When the reaction Mo(C6H6)2 → C12H11Mo* + H* (by C-H scission) on clean W(110) (1.13 nm² cell) is calculated with r²SCAN+rVV10 (remark: crowded by its periodic images), the QTAIM charge of the reacting W atom at the transition state is 0.30 e, the QTAIM charge of the reacting C atom at the transition state is -0.47 e and the QTAIM charge of the reacting H atom at the transition state is -0.16 e.